Computed values

reconstructed adsorbate-free β-Si3N4(0001), one impact of a neutral 5 eV H atom, incident along the normal, aimed at a point 0.1 Å from the highest Si atom, on a line that passes 0.10 Å from Si 0.6 Å below the top and 1.66 Å from N at the top, slab at 0 K by RPBE molecular dynamics (remark: not checked against measurements; one trajectory, not a mean) → maximum depth d_max of H below the topmost host atom (negative above it) -0.36 Å, greatest recoil energy of any of the slab's atoms 0.38 eV